Calculations on Ga4As3SCl in Pmn21 (temperature: 300, bands: hse06, carriers: electrons, doping: 19) with strained cells' levels (r2SCAN, without spin-orbit coupling) yield an electron deformation potential of 4.1 eV. Calculations on rhombohedral NaScTe₂ in R-3m (temperature: 600, bands: hse06, carriers: electrons, doping: 19) with strained cells' levels (r2SCAN, without spin-orbit coupling) yield an electron deformation potential of 2.0 eV.